DFT results

[EV93] MgScAlHfO6 in R3: effective mass of electrons = 2.35 mₑ
[HSE06] KO in Cmce, -1.5% [100] uniaxial strain: effective mass of electrons = 1.07 mₑ
[GLLB-SC] WCl6 in R-3, +6.75% shear, axes [1-100] and [11-20] (remark: doubtful): effective mass of electrons = 1.68 mₑ
[HSE12s] Ag2AuGaF6 in C2/m: effective mass of electrons = 0.84 mₑ